First-principles data

With BEEF-vdW, we obtain for La2Pd4BiSb3 in P-4m2 an average DOS within approximately ±0.4 eV of the Fermi level of 0.460 states/eV per atom. Calculations on the CsCdAs(100) surface in P4/nmm (9.2 Å film) with DFT-LDA yield a calculated E_g^dir of 0.340 eV.